Relaxed structures from a DFT study of V on C's site at the intrinsic stacking fault on (111) in C (Fd-3m)

They can include metastable forms, forms that only their symmetry keeps from distorting, and reference structures, such as a clean host or a free molecule. Many lattices were held, and may come from another functional. Learned potentials proposed many of the starting structures, and made any amorphous part.

A periodic cell with the fault and a point defect at one site (263 C and 1 V atoms, charge +1), relaxed in r2SCAN:
264
Lattice="7.5537 -4.3611 0 0 8.7223 0 0 0 22.6721" pbc="T T T"
C 3.778 -2.18 1.513
C 6.296 -2.18 1.512
C 0.001 0 1.513
C 2.519 0 1.512
C 5.037 0 1.513
C 1.26 2.181 1.512
C 3.778 2.181 1.512
C 6.296 2.181 1.513
C 0.001 4.361 1.513
C 2.519 4.361 1.513
C 5.037 4.361 1.513
C 1.26 6.542 1.512
C 5.037 -2.907 2.026
C 1.26 -0.727 2.026
C 3.778 -0.727 2.026
C 6.296 -0.727 2.026
C 0.001 1.454 2.026
C 2.519 1.454 2.026
C 5.037 1.454 2.026
C 1.26 3.634 2.026
C 3.778 3.634 2.026
C 6.296 3.634 2.026
C 0.001 5.815 2.026
C 2.519 5.815 2.026
C 5.037 -2.907 3.567
C 1.26 -0.727 3.567
C 3.778 -0.727 3.567
C 6.296 -0.727 3.567
C 0.001 1.454 3.567
C 2.519 1.454 3.567
C 5.037 1.454 3.567
C 1.26 3.634 3.567
C 3.778 3.634 3.567
C 6.296 3.634 3.567
C 0.001 5.815 3.567
C 2.519 5.815 3.567
C 6.296 -3.634 4.08
C 2.519 -1.453 4.08
C 5.037 -1.454 4.08
C 1.26 0.727 4.081
C 3.778 0.727 4.08
C 6.296 0.727 4.08
C 0.001 2.907 4.08
C 2.519 2.907 4.08
C 5.037 2.908 4.08
C 1.26 5.088 4.08
C 3.778 5.088 4.08
C 0.001 7.269 4.08
C 6.296 -3.634 5.622
C 2.519 -1.453 5.622
C 5.037 -1.454 5.621
C 1.26 0.727 5.623
C 3.777 0.727 5.622
C 6.296 0.727 5.621
C 0.001 2.907 5.622
C 2.519 2.907 5.622
C 5.037 2.907 5.621
C 1.26 5.088 5.621
C 3.778 5.088 5.621
C 0.002 7.269 5.622
C 3.778 -2.18 6.134
C 6.296 -2.181 6.135
C 0.002 0 6.137
C 2.519 0 6.137
C 5.036 0 6.134
C 1.26 2.18 6.137
C 3.778 2.18 6.134
C 6.297 2.181 6.134
C 0.002 4.36 6.134
C 2.519 4.36 6.134
C 5.038 4.361 6.134
C 1.26 6.542 6.134
C 3.777 -2.18 7.675
C 6.295 -2.18 7.676
C 0.002 0 7.68
C 2.518 0 7.681
C 5.036 0.001 7.675
C 1.26 2.179 7.681
C 3.779 2.181 7.676
C 6.297 2.181 7.675
C 0.001 4.36 7.675
C 2.519 4.36 7.675
C 5.038 4.362 7.675
C 1.26 6.54 7.676
C 5.035 -2.906 8.186
C 3.777 -0.726 8.19
C 6.294 -0.727 8.186
C 0 1.454 8.195
C 2.521 1.454 8.195
C 5.039 1.455 8.186
C 1.26 3.632 8.19
C 3.781 3.634 8.186
C 6.298 3.635 8.19
C 0.002 5.812 8.186
C 2.518 5.812 8.186
C 1.26 7.993 8.195
C 5.033 -2.905 9.724
C 1.26 -0.725 9.744
C 3.778 -0.727 9.732
C 6.292 -0.725 9.724
C 0.004 1.452 9.744
C 2.517 1.452 9.744
C 5.041 1.456 9.724
C 1.26 3.634 9.732
C 3.783 3.636 9.724
C 6.296 3.634 9.732
C 0.002 5.809 9.724
C 2.519 5.809 9.724
C 6.286 -3.629 10.244
C 5.033 -1.452 10.246
C 7.545 -1.448 10.244
C 3.789 0.733 10.244
C 6.296 0.726 10.242
C 2.53 2.913 10.244
C 5.042 2.909 10.245
C 1.26 5.082 10.246
C 3.778 5.087 10.243
C 0.001 7.256 10.244
C 2.519 7.256 10.244
C 1.26 0.726 10.26
C 5.024 -1.447 11.813
C 7.511 -1.402 11.804
C 3.846 0.738 11.804
C 6.296 0.726 11.809
C 7.531 2.842 11.803
C 5.05 2.915 11.813
C 2.563 2.959 11.803
C 1.26 5.072 11.813
C 3.778 5.087 11.809
C 6.228 5.099 11.804
C 2.543 7.203 11.803
C 3.775 -0.726 12.342
C 6.266 -0.689 12.337
C 7.537 1.407 12.337
C 5.086 1.46 12.337
C 1.26 3.631 12.342
C 6.299 3.635 12.342
C 3.808 3.672 12.337
C 2.537 5.769 12.337
C 4.989 5.821 12.337
C 7.283 -2.751 12.363
V 1.26 0.726 12.38
C 2.792 1.61 12.362
C 1.26 7.68 12.362
C 7.473 -2.861 13.905
C 3.778 -0.728 13.906
C 6.283 -0.711 13.906
C 7.547 1.434 13.906
C 2.601 1.5 13.905
C 5.057 1.456 13.906
C 1.26 3.634 13.906
C 3.79 3.65 13.906
C 6.296 3.633 13.906
C 2.527 5.795 13.906
C 5.017 5.817 13.906
C 1.26 7.9 13.905
C 5.033 -1.452 14.427
C 7.544 -1.431 14.433
C 1.26 0.726 14.407
C 3.803 0.724 14.433
C 6.296 0.726 14.434
C 2.53 2.93 14.433
C 5.04 2.909 14.427
C 7.54 2.886 14.434
C 1.26 5.083 14.427
C 3.778 5.087 14.434
C 6.27 5.085 14.434
C 2.534 7.247 14.434
C 5.035 -1.453 15.969
C 7.551 -1.449 15.97
C 1.26 0.726 15.956
C 3.784 0.727 15.97
C 6.296 0.726 15.973
C 2.522 2.912 15.97
C 5.038 2.908 15.969
C 7.552 2.901 15.97
C 1.26 5.086 15.969
C 3.778 5.087 15.972
C 6.289 5.088 15.97
C 2.522 7.262 15.97
C 3.78 -2.183 16.486
C 6.293 -2.18 16.483
C 2.523 -0.003 16.473
C 5.039 -0.001 16.486
C 1.26 2.185 16.473
C 3.78 2.181 16.483
C 6.294 2.179 16.486
C 0 4.363 16.486
C 2.519 4.363 16.486
C 5.035 4.36 16.486
C 7.551 4.358 16.473
C 1.26 6.539 16.483
C 3.778 -2.181 18.025
C 6.295 -2.181 18.023
C 0.002 0.001 18.019
C 2.517 0.001 18.019
C 5.037 0 18.025
C 1.26 2.179 18.019
C 3.778 2.181 18.023
C 6.295 2.18 18.025
C 0.001 4.361 18.025
C 2.518 4.361 18.025
C 5.036 4.361 18.025
C 1.26 6.541 18.023
C 5.037 -2.908 18.538
C 1.26 -0.727 18.534
C 3.777 -0.727 18.535
C 6.296 -0.727 18.538
C 0.001 1.453 18.534
C 2.519 1.453 18.534
C 5.036 1.453 18.538
C 1.26 3.634 18.535
C 3.777 3.634 18.538
C 6.296 3.634 18.535
C 0.001 5.815 18.538
C 2.519 5.815 18.538
C 5.037 -2.907 20.078
C 1.26 -0.726 20.076
C 3.777 -0.726 20.077
C 6.295 -0.727 20.078
C 0.001 1.453 20.076
C 2.518 1.453 20.076
C 5.036 1.454 20.078
C 1.26 3.633 20.077
C 3.777 3.634 20.078
C 6.296 3.635 20.077
C 0.001 5.815 20.078
C 2.518 5.815 20.078
C 6.296 -3.634 20.59
C 2.518 -1.454 20.589
C 5.036 -1.454 20.59
C 1.26 0.727 20.589
C 3.777 0.727 20.589
C 6.295 0.727 20.59
C 0.001 2.907 20.59
C 2.518 2.907 20.59
C 5.037 2.908 20.59
C 1.26 5.088 20.59
C 3.778 5.088 20.59
C 0.001 7.269 20.589
C 6.296 -3.634 22.131
C 2.519 -1.453 22.13
C 5.036 -1.453 22.131
C 1.26 0.727 22.13
C 3.777 0.727 22.13
C 6.296 0.727 22.131
C 0.001 2.907 22.131
C 2.519 2.907 22.131
C 5.037 2.908 22.131
C 1.26 5.088 22.131
C 3.778 5.088 22.131
C 0.001 7.269 22.13
C 3.778 -2.18 22.644
C 6.296 -2.18 22.643
C 0.001 0 22.644
C 2.519 0 22.643
C 5.037 0 22.644
C 1.26 2.181 22.643
C 3.778 2.181 22.643
C 6.296 2.181 22.644
C 0.001 4.361 22.644
C 2.519 4.361 22.644
C 5.037 4.361 22.644
C 1.26 6.542 22.643

A periodic cell with the fault and a point defect at one site (263 C and 1 V atoms, charge +1), relaxed in r2SCAN:
264
Lattice="7.5537 -4.3611 0 0 8.7223 0 0 0 22.6721" pbc="T T T"
C 3.781 -2.179 1.511
C 6.298 -2.179 1.511
C 0.004 0.002 1.51
C 2.522 0.002 1.511
C 5.04 0.002 1.51
C 1.263 2.182 1.511
C 3.781 2.182 1.511
C 6.299 2.182 1.51
C 0.004 4.363 1.511
C 2.522 4.363 1.51
C 5.04 4.363 1.51
C 1.263 6.543 1.511
C 5.04 -2.905 2.023
C 1.263 -0.725 2.023
C 3.781 -0.725 2.022
C 6.299 -0.725 2.023
C 0.004 1.456 2.023
C 2.522 1.456 2.023
C 5.041 1.456 2.022
C 1.263 3.636 2.022
C 3.782 3.636 2.022
C 6.3 3.637 2.022
C 0.004 5.817 2.023
C 2.522 5.816 2.023
C 5.042 -2.904 3.561
C 1.265 -0.724 3.561
C 3.783 -0.724 3.56
C 6.301 -0.723 3.561
C 0.006 1.457 3.561
C 2.525 1.457 3.561
C 5.043 1.457 3.561
C 1.265 3.637 3.56
C 3.784 3.638 3.561
C 6.302 3.638 3.56
C 0.007 5.817 3.561
C 2.525 5.817 3.561
C 6.301 -3.63 4.073
C 2.525 -1.451 4.073
C 5.042 -1.45 4.073
C 1.266 0.73 4.073
C 3.785 0.73 4.072
C 6.302 0.731 4.074
C 0.006 2.912 4.072
C 2.526 2.912 4.072
C 5.046 2.912 4.071
C 1.266 5.09 4.073
C 3.784 5.091 4.074
C 0.007 7.272 4.073
C 6.303 -3.628 5.611
C 2.528 -1.451 5.611
C 5.043 -1.448 5.611
C 1.269 0.732 5.611
C 3.789 0.733 5.609
C 6.304 0.732 5.615
C 0.008 2.914 5.61
C 2.53 2.914 5.609
C 5.049 2.915 5.608
C 1.268 5.09 5.611
C 3.786 5.093 5.615
C 0.009 7.272 5.612
C 3.787 -2.176 6.127
C 6.3 -2.172 6.12
C 0.008 0.004 6.122
C 2.531 0.004 6.119
C 5.046 0.005 6.126
C 1.269 2.189 6.119
C 3.795 2.191 6.114
C 6.306 2.186 6.127
C 0.009 4.367 6.127
C 2.528 4.366 6.126
C 5.047 4.367 6.127
C 1.269 6.542 6.12
C 3.803 2.195 7.645
C 3.788 -2.176 7.67
C 6.299 -2.169 7.657
C 0.008 0.004 7.66
C 2.538 0.005 7.653
C 5.047 0.007 7.669
C 1.274 2.194 7.653
C 6.308 2.186 7.671
C 0.01 4.367 7.67
C 2.53 4.366 7.669
C 5.048 4.369 7.671
C 1.272 6.538 7.657
C 0 1.469 8.149
C 2.559 1.476 8.137
C 1.273 7.986 8.149
C 5.047 -2.9 8.183
C 3.789 -0.723 8.182
C 6.304 -0.718 8.182
C 5.051 1.462 8.18
C 1.269 3.642 8.182
C 3.792 3.642 8.18
C 6.307 3.64 8.185
C 0.013 5.82 8.183
C 2.531 5.817 8.183
C 5.045 -2.896 9.729
C 1.293 -0.732 9.683
C 3.791 -0.723 9.729
C 6.302 -0.717 9.727
C 0.013 1.484 9.683
C 2.575 1.486 9.659
C 5.05 1.46 9.726
C 1.27 3.643 9.729
C 3.79 3.642 9.726
C 6.302 3.638 9.735
C 0.015 5.816 9.729
C 2.531 5.815 9.727
C 1.341 0.774 9.98
C 6.304 -3.625 10.246
C 2.537 -1.46 10.248
C 3.793 0.733 10.239
C 6.302 0.737 10.25
C 0.005 2.925 10.248
C 2.532 2.917 10.239
C 3.79 5.088 10.25
C 0.013 7.27 10.246
C 5.044 -1.445 10.252
C 5.043 2.911 10.253
C 1.271 5.09 10.252
V 0.844 0.486 11.672
C 5.03 -1.445 11.823
C 7.517 -1.388 11.834
C 3.762 0.725 11.813
C 6.275 0.74 11.82
C 2.51 2.894 11.813
C 5.03 2.903 11.823
C 7.548 2.86 11.837
C 1.265 5.077 11.823
C 3.78 5.063 11.82
C 6.251 5.105 11.837
C 2.557 7.202 11.834
C 3.779 -0.734 12.349
C 6.267 -0.682 12.349
C 2.527 1.458 12.35
C 5.028 1.458 12.345
C 1.255 3.639 12.349
C 3.778 3.624 12.345
C 2.544 5.766 12.349
C 7.543 1.423 12.357
C 6.288 3.629 12.37
C 5.005 5.819 12.357
C 7.358 -2.707 12.491
C 1.336 7.725 12.491
C 3.772 -0.731 13.92
C 6.28 -0.715 13.924
C 2.508 1.447 13.905
C 7.542 1.439 13.925
C 5.026 1.452 13.914
C 1.254 3.63 13.92
C 3.772 3.625 13.914
C 6.291 3.631 13.933
C 2.522 5.795 13.924
C 5.018 5.811 13.926
C 7.506 -2.876 13.968
C 1.263 7.937 13.968
C 5.027 -1.455 14.44
C 1.248 0.72 14.433
C 3.767 0.723 14.433
C 6.281 0.725 14.442
C 2.51 2.9 14.433
C 5.027 2.901 14.438
C 1.255 5.079 14.439
C 3.77 5.075 14.442
C 7.541 -1.434 14.466
C 7.542 2.886 14.461
C 6.272 5.087 14.461
C 2.53 7.246 14.465
C 5.03 -1.457 15.981
C 7.546 -1.446 15.992
C 1.25 0.72 15.976
C 3.77 0.723 15.975
C 6.286 0.725 15.982
C 2.512 2.902 15.975
C 5.029 2.902 15.98
C 7.544 2.897 15.991
C 1.254 5.083 15.981
C 3.772 5.08 15.982
C 6.282 5.083 15.991
C 2.521 7.257 15.992
C 6.288 -2.182 16.498
C 2.514 -0.005 16.491
C 5.029 -0.003 16.492
C 7.547 0.001 16.5
C 1.253 2.178 16.491
C 3.77 2.176 16.49
C 6.286 2.175 16.498
C 2.513 4.355 16.492
C 5.027 4.355 16.498
C 7.546 4.355 16.495
C 1.255 6.534 16.498
C 3.776 6.534 16.5
C 6.291 -2.183 18.035
C 2.514 -0.003 18.031
C 5.031 -0.003 18.032
C 7.55 0 18.035
C 1.256 2.177 18.031
C 3.773 2.177 18.031
C 6.289 2.177 18.035
C 2.514 4.357 18.032
C 5.031 4.357 18.035
C 7.55 4.358 18.033
C 1.256 6.538 18.035
C 3.776 6.537 18.035
C 7.551 -2.91 18.544
C 3.774 -0.73 18.544
C 6.291 -0.728 18.545
C 2.515 1.451 18.543
C 5.032 1.451 18.545
C 7.55 1.452 18.547
C 1.256 3.632 18.544
C 3.773 3.631 18.545
C 6.291 3.631 18.546
C 2.516 5.811 18.546
C 5.033 5.811 18.547
C 1.256 7.993 18.544
C 7.553 -2.909 20.083
C 3.775 -0.729 20.083
C 6.293 -0.728 20.083
C 2.517 1.452 20.082
C 5.034 1.452 20.083
C 7.552 1.453 20.084
C 1.258 3.632 20.083
C 3.775 3.632 20.083
C 6.294 3.633 20.084
C 2.517 5.813 20.083
C 5.035 5.813 20.084
C 1.258 7.994 20.083
C 5.035 -1.455 20.595
C 1.258 0.726 20.594
C 3.776 0.725 20.595
C 6.294 0.726 20.595
C -0.001 2.906 20.594
C 2.517 2.906 20.595
C 5.035 2.906 20.595
C 1.258 5.086 20.595
C 3.776 5.086 20.595
C 6.294 5.087 20.595
C -0.001 7.267 20.595
C 2.517 7.267 20.594
C 6.296 -3.634 22.133
C 2.519 -1.454 22.133
C 5.037 -1.454 22.133
C 1.26 0.727 22.132
C 3.778 0.727 22.133
C 6.296 0.727 22.133
C 0.001 2.907 22.133
C 2.519 2.907 22.133
C 5.037 2.907 22.133
C 1.26 5.088 22.133
C 3.778 5.088 22.133
C 0.002 7.269 22.133
C 3.779 -2.18 22.644
C 6.297 -2.18 22.645
C 0.002 0 22.644
C 2.52 0 22.644
C 5.038 0 22.644
C 1.261 2.181 22.644
C 3.779 2.181 22.644
C 6.297 2.181 22.644
C 0.002 4.361 22.644
C 2.52 4.361 22.644
C 5.038 4.361 22.644
C 1.261 6.542 22.645

A periodic cell with the fault and a point defect at one site (263 C and 1 V atoms, charge +1), relaxed in r2SCAN:
264
Lattice="7.5537 -4.3611 0 0 8.7223 0 0 0 22.6721" pbc="T T T"
C 3.778 -2.182 1.512
C 6.296 -2.181 1.512
C 0.002 -0.001 1.512
C 2.519 -0.001 1.512
C 5.037 -0.001 1.512
C 1.261 2.18 1.512
C 3.779 2.18 1.512
C 6.297 2.18 1.512
C 0.002 4.36 1.512
C 2.52 4.36 1.512
C 5.038 4.36 1.512
C 1.261 6.541 1.512
C 5.037 -2.908 2.024
C 1.261 -0.728 2.024
C 3.778 -0.728 2.024
C 6.296 -0.728 2.024
C 0.002 1.453 2.024
C 2.52 1.453 2.024
C 5.038 1.453 2.024
C 1.261 3.633 2.024
C 3.779 3.633 2.024
C 6.297 3.633 2.024
C 0.002 5.814 2.024
C 2.52 5.814 2.024
C 5.036 -2.908 3.563
C 1.26 -0.728 3.564
C 3.778 -0.728 3.562
C 6.295 -0.727 3.563
C 0.001 1.453 3.564
C 2.519 1.453 3.564
C 5.037 1.453 3.563
C 1.26 3.633 3.562
C 3.779 3.634 3.563
C 6.296 3.633 3.562
C 0.001 5.813 3.563
C 2.519 5.813 3.563
C 6.295 -3.635 4.075
C 2.519 -1.455 4.075
C 5.036 -1.454 4.075
C 1.26 0.726 4.076
C 3.779 0.726 4.075
C 6.296 0.726 4.077
C 0.001 2.907 4.075
C 2.519 2.907 4.075
C 5.038 2.907 4.075
C 1.26 5.085 4.075
C 3.778 5.087 4.077
C 0.001 7.267 4.075
C 6.295 -3.635 5.614
C 5.035 -1.453 5.613
C 1.26 0.726 5.616
C 3.78 0.726 5.614
C 6.296 0.726 5.617
C 0 2.907 5.614
C 2.521 2.907 5.614
C 5.04 2.908 5.613
C 1.26 5.084 5.613
C 3.778 5.087 5.617
C 0.001 7.266 5.614
C 2.519 7.266 5.614
C 3.778 -2.181 6.129
C 6.292 -2.179 6.122
C 2.521 -0.002 6.125
C 5.037 -0.001 6.129
C 1.261 2.182 6.125
C 3.783 2.182 6.122
C 6.297 2.18 6.129
C 0.001 4.359 6.129
C 2.52 4.359 6.129
C 5.038 4.361 6.129
C 1.26 6.535 6.122
C 0 8.72 6.125
C 6.287 -2.176 7.658
C 2.524 -0.003 7.663
C 5.037 0 7.672
C 1.261 2.184 7.663
C 3.788 2.185 7.658
C 6.298 2.179 7.671
C 0.001 4.359 7.672
C 2.521 4.359 7.671
C 5.038 4.362 7.672
C 7.551 4.358 7.663
C 1.261 6.53 7.658
C 3.777 6.541 7.672
C 5.035 -2.906 8.183
C 7.539 -2.899 8.157
C 3.779 -0.728 8.186
C 6.293 -0.727 8.183
C 2.537 1.462 8.157
C 5.041 1.455 8.183
C 1.261 3.634 8.186
C 3.782 3.635 8.183
C 6.297 3.633 8.186
C 0.002 5.811 8.183
C 2.519 5.811 8.183
C 1.261 7.975 8.157
C 5.033 -2.906 9.727
C 7.532 -2.895 9.691
C 3.78 -0.728 9.733
C 6.292 -0.725 9.727
C 2.543 1.466 9.691
C 5.042 1.456 9.726
C 1.261 3.635 9.733
C 3.784 3.636 9.726
C 6.296 3.633 9.733
C 0.002 5.809 9.727
C 2.52 5.809 9.726
C 1.261 7.967 9.691
C 1.261 0.726 10.024
C 6.288 -3.631 10.245
C 7.548 -1.449 10.245
C 3.788 0.73 10.245
C 6.297 0.726 10.248
C 2.528 2.912 10.245
C 3.779 5.087 10.248
C 0.001 7.257 10.245
C 2.521 7.257 10.245
C 5.035 -1.453 10.252
C 5.041 2.908 10.251
C 1.261 5.084 10.251
C 5.03 -1.45 11.822
C 7.524 -1.418 11.824
V 1.261 0.726 11.827
C 3.827 0.736 11.824
C 6.297 0.726 11.817
C 2.553 2.944 11.824
C 5.046 2.911 11.821
C 7.541 2.86 11.824
C 1.261 5.078 11.821
C 3.779 5.087 11.817
C 6.249 5.097 11.824
C 2.536 7.221 11.824
C 6.275 -0.699 12.348
C 7.543 1.419 12.347
C 5.074 1.458 12.347
C 3.802 3.662 12.347
C 2.534 5.781 12.347
C 5.002 5.819 12.347
C 7.337 -2.782 12.436
C 3.782 -0.729 12.353
C 2.739 1.58 12.436
C 1.261 3.637 12.353
C 6.294 3.632 12.353
C 1.261 7.742 12.436
C 7.512 -2.883 13.94
C 3.779 -0.727 13.921
C 6.29 -0.718 13.919
C 7.551 1.441 13.919
C 2.565 1.479 13.94
C 5.051 1.455 13.919
C 1.261 3.633 13.921
C 3.787 3.644 13.919
C 6.298 3.634 13.921
C 2.525 5.803 13.919
C 5.026 5.816 13.919
C 1.261 7.944 13.94
C 5.036 -1.453 14.437
C 1.261 0.726 14.415
C 6.297 0.726 14.442
C 5.041 2.908 14.437
C 1.262 5.084 14.437
C 3.779 5.087 14.442
C 7.549 -1.44 14.451
C 3.796 0.725 14.451
C 2.528 2.922 14.451
C 7.547 2.893 14.451
C 6.281 5.086 14.451
C 2.529 7.254 14.451
C 5.038 -1.454 15.979
C 1.261 0.726 15.968
C 3.786 0.725 15.983
C 6.297 0.726 15.981
C 0 2.913 15.983
C 2.522 2.913 15.983
C 5.039 2.907 15.979
C 7.552 2.902 15.983
C 1.261 5.087 15.979
C 3.779 5.087 15.981
C 6.291 5.086 15.983
C 2.525 7.263 15.983
C 3.782 -2.183 16.496
C 6.296 -2.18 16.493
C 2.522 -0.001 16.487
C 5.041 -0.001 16.496
C 1.261 2.182 16.487
C 3.781 2.181 16.493
C 6.295 2.179 16.496
C 0.002 4.363 16.495
C 2.521 4.363 16.496
C 5.036 4.36 16.495
C 1.261 6.539 16.493
C 0.001 8.721 16.487
C 3.78 -2.182 18.033
C 6.297 -2.181 18.032
C 0.003 0 18.029
C 2.52 0 18.029
C 5.039 -0.001 18.033
C 1.261 2.179 18.029
C 3.78 2.18 18.032
C 6.296 2.179 18.033
C 0.003 4.361 18.033
C 2.52 4.362 18.033
C 5.037 4.36 18.033
C 1.261 6.541 18.032
C 5.038 -2.908 18.545
C 1.262 -0.727 18.542
C 3.779 -0.727 18.543
C 6.298 -0.728 18.545
C 0.002 1.453 18.542
C 2.52 1.453 18.542
C 5.038 1.453 18.545
C 1.261 3.634 18.543
C 3.779 3.634 18.545
C 6.297 3.634 18.543
C 0.002 5.814 18.545
C 2.52 5.815 18.545
C 5.038 -2.908 20.083
C 1.261 -0.727 20.082
C 3.779 -0.727 20.082
C 6.297 -0.728 20.083
C 0.002 1.453 20.082
C 2.52 1.453 20.082
C 5.038 1.453 20.083
C 1.261 3.633 20.082
C 3.779 3.633 20.083
C 6.297 3.634 20.082
C 0.002 5.814 20.083
C 2.52 5.814 20.083
C 6.297 -3.635 20.594
C 2.52 -1.454 20.594
C 5.038 -1.454 20.595
C 1.261 0.726 20.594
C 3.779 0.726 20.594
C 6.297 0.726 20.595
C 0.003 2.906 20.594
C 2.52 2.906 20.594
C 5.038 2.907 20.594
C 1.261 5.087 20.595
C 3.779 5.087 20.595
C 0.002 7.268 20.594
C 6.297 -3.635 22.133
C 2.52 -1.454 22.133
C 5.038 -1.454 22.133
C 1.261 0.726 22.133
C 3.779 0.726 22.133
C 6.297 0.726 22.133
C 0.002 2.906 22.133
C 2.52 2.906 22.133
C 5.038 2.907 22.133
C 1.261 5.087 22.133
C 3.779 5.087 22.133
C 0.002 7.268 22.133
C 3.779 -2.181 22.645
C 6.297 -2.181 22.645
C 0.002 -0.001 22.645
C 2.52 -0.001 22.645
C 5.038 -0.001 22.645
C 1.261 2.179 22.645
C 3.779 2.18 22.645
C 6.297 2.18 22.645
C 0.002 4.36 22.645
C 2.52 4.36 22.645
C 5.038 4.36 22.645
C 1.261 6.541 22.645
